Computed values

Task: estimate the rev-vdW-DF2 result for an ordered monolayer of the thiol C11H25NS (R-SH → RS* + ½ H2, R = 11-aminoundecyl) on bare Pt(111) (5 molecules per nm², 1 per cell) (remark: this kind of calculation missed its lab check; such changes were mostly too negative).
Answer: work function shift relative to the uncoated surface -2.84 eV

Q: What does r2SCAN meta-GGA give for an extra F atom in amorphous TaN (in one cell, at the highest saddle of the easiest endless path, with nearby atoms Ta 2.10, Ta 2.10, Ta 2.20, Ta 2.32 Å away, without zero-point energy) (remark: not checked against measurements; a most stable site has a host atom moved to another place, and a lower one may have been missed; an unconverged hop may be higher; for H in metallic glasses such barriers are mostly above the measured ones; a learned potential made the glass)?
A: The activation energy for diffusion is 3.24 eV.

Task: estimate the RPBE//r²SCAN+rVV10 result for the reaction Ga* + 3 HCl(g) + 2 NMe3(g) → Ga vacancy holding 3 H + GaCl3(NMe3)2(g) at a top Ga atom (originally bonded to 3 O) on bare beta-Ga<sub>2</sub>O<sub>3</sub>(010) (1.37 nm² cell) (remark: not checked against measurements; the surface is metastable, as it has a lower form).
Answer: overall reaction energy per atom removed -4.94 eV

Q: What does r²SCAN on r²SCAN+rVV10 geometries give for a C atom (bonded to 3 H and C; one of 2 alike) of intact adsorbed iPrOH on bare hexagonal La2O3(0001) (coverage 0.83 per nm²) (remark: a little less sure, as it converged slowly)?
A: The atoms-in-molecules (AIM) charge on C with the core vacancy present and its charge counted is -1.09 e and the core-hole-induced increase in the adsorbate's Bader electron count (overestimates CT) is 0.09.

Q: What does r²SCAN+rVV10 give for (Ba, Nb) co-doped monoclinic ZrO<sub>2</sub> (P21/c) with 6.25% Ba and 12.5% Nb on the cation sites (stress-free, one quasi-random Zr26Nb4Ba2O64 cell)?
A: The effective coordination number (ECN) of Nb is 6.2, the mean interatomic distance from Nb to its bonded neighbors is 2.031 Å, the effective coordination number (ECN) of Zr is 6.6, the mean interatomic distance from Zr to its bonded neighbors is 2.142 Å, the effective coordination number (ECN) of Ba is 6.8 and the mean interatomic distance from Ba to its bonded neighbors is 2.499 Å.

Q: What does transition-state theory on PBEsol with r²SCAN+rVV10's prefactor give for a single In adatom on bare wurtzite ZnO(10-10) (remark: the same calculation in r2SCAN+rVV10 missed its lab check on barriers)?
A: The rate constant k<sub>hop</sub>(25 °C) per path, second easiest direction is 6.1e-07 s⁻¹, the rate constant k<sub>hop</sub>(100 °C) per path, second easiest direction is 0.0033 s⁻¹, the rate constant k<sub>hop</sub>(250 °C) per path, second easiest direction is 59 s⁻¹ and the rate constant k<sub>hop</sub>(400 °C) per path, second easiest direction is 14000 s⁻¹.

Task: estimate the TASK on r²SCAN geometries result for MgZnO<sub>2</sub> in space group Pmc2₁ with 3.12% Al substitution on the Zn sublattice, 6.6×10²⁰ cm⁻³ (ordered alloy, periodic array of neutral dopants, at the undoped r2SCAN lattice, no spin-orbit coupling) (remark: not checked against measurements).
Answer: dopant scattering strength for electrons 0.78 eV from the band edge at scattering vector 0.56 Å⁻¹, as rms matrix element times cell volume 43 eV Å³

Task: estimate the HSE06 ΔSCF on r²SCAN geometries result for a Zn atom (neighbours O at 1.94, 1.94, 2.00 and 2.11 Å; nearest metal In at 2.97 Å) in amorphous In-Ga-Zn oxide (In:Ga:Zn = 4:1:1) (defect-free, quenched sample 6) (remark: not checked against measurements; a learned potential made the glass).
Answer: E<sub>B</sub>(Zn 2p) − ⟨E<sub>B</sub>(Zn 2p, defect-free film)⟩ 0.17 eV